ZrLa₂N₂Se₂ in I4/mmm | DFT (r2SCAN) (remark: doubtful) | electron band mass: 0.32 m_0